crystal  system  method  remark  d_Hf-I (new bond, product) [Å]
a-HfO2, surface OH number density = 6.7 per nm²  etch step *Hf + *OH + HI(g) → *Hf-I + H2O(g) (HI turning OH into H2O), periodic surface cell, 1.19 nm² in area  r²SCAN+rVV10  one patch of a glass that a learned potential made  2.93